Formula, Space group, System, Theory, Remark, Result, experimental value
AgSc2CSn, P4/mmm, -, PBEsol, -, volume 17.4 Å³ per atom, -
IrCo2Ni2Al5, R3m, -, PBEsol+DMFT, -, largest lasting moment of a d shell in the paramagnet 0.429 μB; largest instantaneous moment of a d shell 1.345 μB; mass enhancement of the quasiparticles 1.500, -
CH3N3O2S, P-1, -, HSE06+D3(BJ), doubtful: it includes the strain energy of another functional's geometry, formation energy -0.24 eV per atom, -
AgGaTe2, I-42d, "+1.5% biaxial strain in the (001) plane, other dimensions held", r²SCAN0, -, calculated band gap 1.91 eV, "unstrained AgGaTe2 (chalcopyrite, I-42d): band gap = 1.32 eV (300 K)"
AlBrI2, P-1, at a pressure of 4 GPa, BEEF-vdW, -, volume 32.7 Å³ per atom, -
Hf3B4, Immm, at 5 GPa, r²SCAN, -, longest distance from Hf to its first shell of neighbours 2.729 Å; change in volume -2.150 %, -
La8Sc2Sb2SeS3, C2/m, constrained to the La8Al2Sb2SeS3 lattice, LDA, -, calculated band gap 0.00 eV, -
Ni2AuSn, F-43m, -, PET-OMat-S (machine-learned potential), -, lowest optical phonon at the zone centre (negative if imaginary) 109.1 cm⁻¹, -
SrNiPdSi, P-6m2, -, WC, -, density of states within about 0.2 eV of the Fermi level 0.549 states/eV per atom; energy relative to the R3m structure -1.93 meV/atom, -
C2H4N4, P2_1/c, -, CHGNet 0.3.0+D3(BJ) (machine-learned potential), without LO-TO splitting, highest zone-center phonon 3058 cm⁻¹, -
Pb2Zn3Se3Te2, R3m, at a pressure of 1 GPa, SOGGA, -, electron effective mass 0.58 electron masses, -
Ti6PdSn, P-3, -, PBEsol, -, formation energy -0.39 eV per atom, -
perovskite-type Mn4C, Pm-3m, +1.2% uniaxial strain along [001], r²SCAN, doubtful, volume 12.3 Å³ per atom, -
MgBeZn3Se5, Imm2, -, PET-MAD-S 1.6 (machine-learned potential), -, formation energy -0.98 eV per atom, -
Ru2Ir9Co, P4/mmm, -1.2% (001) biaxial strain, MS1, -, density of states within about 0.4 eV of the Fermi level 0.861 states/eV per atom; spin polarisation near the Fermi level 2.89 %, -
Cu2ZnSnS3Se, Cc, +2% (001) biaxial strain, SG4, -, volume 20.6 Å³ per atom, -
BaMgPb, P4/nmm, -, PET-OMat-S (machine-learned potential), -, formation energy -0.49 eV per atom, -
AgH4WNTe4, I-4, -, LDA, -, calculated smallest direct gap 0.714 eV, -
VRhCoPd, Pmmm, -, PBEsol, doubtful, calculated band gap 0.00 eV, -
IrCo3Al4, P4/mmm, -, vdW-DF3-opt1, -, density of states within about 0.2 eV of the Fermi level 0.470 states/eV per atom, -
Ta2NbMo6, C2/m, -, LDA (VWN), -, density of states within about 0.2 eV of the Fermi level 0.499 states/eV per atom, -
W2Mo2CrC5, Amm2, -4.5% biaxial strain in the (001) plane, r²SCAN, -, volume 9.4 Å³ per atom, -
Ag2Sn3SiAs6, P1, -, SCAN+rVV10, doubtful: it includes the strain energy of another functional's geometry, formation energy 0.02 eV per atom, -
Zr2NbS3Te3, P3m1, -, rev-vdW-DF2, -, density of states within about 0.2 eV of the Fermi level 0.589 states/eV per atom, -